Calculated properties

hybrid DFT (HSE06) run on near-interface Ge vacancy, SiO₂ on relaxed (001) Si₀.₂₅Ge₀.₇₅, at a depth of 3.3 Å in the Si₀.₂₅Ge₀.₇₅ from interface 2, with 3 Ge + 1 Si as nearest neighbors (remark: one site in one model; the defect moves or rebonds away from this site; its rebonding leaves an atom further out short of a bond) finished: M_tot (spin) for charge state -4 = 0.00 μB, minimum Si-Ge distance across the vacancy (q = -4) = 2.42 Å
hybrid DFT (HSE06) run on H_i near the Al₂O₃/4H-SiC(0001) interface, 0.4 Å deep in amorphous Al₂O₃, counted from interface 2 (C face (0001̄) of 4H-SiC), coordinated by 1 C at charge +1, by 1 C at charge -1 (remark: one site in one model; the H stays a proton, with its electrons on the stack's own atoms) finished: M_tot (spin) for charge state 0 = 1 μB, d_min of the H atom (bond to O, q = 0) = 0.981 Å, IAO-based partial atomic charge on H at total charge 0 = 0.36 e, highest Hirshfeld atomic spin density, on C, q = 0 = 0.52 μB
hybrid DFT (HSE06) run on free-standing 2H-MoSe₂ monolayer containing Fe_Mo beside V_Se (remark: such sites, shapes and spins missed their lab check) finished: net spin magnetic moment (q = -2) = 4 μB, nearest-neighbour Fe–Se distance in charge state -2 = 2.43 Å, Q_B(Fe) at q = -2 = 0.95 e
hybrid DFT (HSE06) run on N on Ge's site with added H near the interface of GeO2 on Ge(001), 4.0 Å into the Ge from interface 1 (remark: one site in one model) finished: M_tot (spin) for charge state -2 = 0.00 μB